| crystal | case | theory | remark | result |
|---|---|---|---|---|
| amorphous In-Zn oxide (In:Zn = 5:1) | In atom (neighbours O at 2.07, 2.10, 2.11, 2.23 and 2.36 Å; nearest metal In at 3.10 Å; 1.95 Å from the defect) at an O vacancy (charge +2; the missing O was bonded to 2 In and 1 Zn; nearest metals In at 1.9 Å, Zn at 2.0 Å, In at 2.2 Å, In at 3.0 Å and In at 3.2 Å) | r2SCAN ΔSCF | not checked against measurements; a learned potential made the glass; the structure isn't a minimum in HSE06; without the cell's charged background, about 0.2 eV higher per unit of positive charge | In 3d core-level binding energy shift relative to the In average in the defect-free film 0.23 eV |
| gaseous Mn(EtCp)⁻ | sextet, anion of: (ethylcyclopentadienyl)manganese | ωB97X-D3(BJ) | - | ZPE 3.787 eV |
| electron ionization of gaseous WCl2(OH) with neutral loss of WCl2 to leave OH⁺ and 2 free electrons | - | r2SCAN-D4//ωB97X-D3(BJ) | not checked against measurements; a ground state's spin is unsure | thermodynamic threshold (T = 0 K) 17.84 eV |
| gas-phase reaction AlBr3(thf) → AlBr3 + THF | thf: tetrahydrofuran | a collision-limit estimate on CCSD(T)//PBE0-D3(BJ) | not checked against measurements | log10 of an upper bound on the high-pressure rate constant in s⁻¹ at 200 °C 1.7; log10 of an upper bound on the high-pressure rate constant in s⁻¹ at 300 °C 4.6; log10 of an upper bound on the high-pressure rate constant in s⁻¹ at 400 °C 6.7 |
| non-crystalline In–Ga–Zn oxide with [In]:[Ga]:[Zn] = 2:1:1 | O atom (neighbours In at 2.02 Å (which has 5 O), In at 2.14 Å (6 O), In at 2.14 Å (6 O)), defect-free, quenched sample 2, 1 eV broadening, energy scale calibrated to ZnO's measured peak | r2SCAN with half a core hole | such values missed their lab check; a learned potential made the glass | oxygen K-edge photoabsorption onset (defined by σ reaching 0.25 Mb) 530.81 eV; O K-edge XAS intensity-weighted average energy (IWAE, 528–548 eV) 538.24 eV; position of the 1st of 5 absorption peaks at the O K edge 533.1 eV; photon energy of O K-edge absorption peak 2 of 5 534.8 eV; position of the 3rd of 5 oxygen K-edge X-ray absorption peaks 538.2 eV; oxygen K-edge absorption peak energy (4th of 5 peaks) 543.1 eV |
| Ni adsorbed on free-standing monolayer 1T-PtS2 | - | DFT-HSE06 | the same atoms are lower as another defect; such values missed their lab check | (+/0) level relative to the valence band maximum 1.55 eV; donor ionization energy (+/0) 1.14 eV; position of the +1/0 defect transition level relative to E_vac -5.47 eV; acceptor ionization energy (0/-) 2.15 eV; (0/-) level's depth below the conduction band minimum 0.54 eV; position of the 0/-1 defect transition level relative to E_vac -4.87 eV |
| w-Ga0.750Sc0.250N with a 180° domain wall on (10-10) | the zigzag inversion boundary IDB*, one random arrangement of 216 sites | r2SCAN+rVV10 | - | cell length a (monodomain) 3.267 Å; cell length c (monodomain) 5.195 Å |
| As DB with one Al, one Ga and one In back bond near the Al2O3/As-terminated In0.5Ga0.5As(001) interface | 1.0 Å into the In0.5Ga0.5As from interface 2, the lower As-terminated (001) face of In0.5Ga0.5As against Al2O3, total charge +1, reaction: As-H → bare As + H in a nearby bond | DFT-HSE06 | one path at one site in one model; the bonds that change differ from those named; an end point may not be fully relaxed; the products have a lower arrangement; not checked against measurements | energy of the final state relative to the neutral passivated site alone and a hole at the valence edge of In0.5Ga0.5As 0.76 eV |